compound; system; method; remark; net spin within the atom's Voronoi cell [electrons]; atomic s spin population ρ_s (PAW sphere) [electrons]; atomic p spin population ρ_p (PAW sphere) [electrons]
elemental silicon-I; (S_Si + Te_Si) complex, charge +1, spin 1/2, about Cs symmetry, nucleus: Si with 4 Si at 2.35 to 2.36 Å, 3.85 Å from the atom with the most spin, mean of 2 alike; hybrid DFT (HSE06); "probably depends on the cell's size; sensitive to the k-mesh"; 0.009; 0.002; 0.001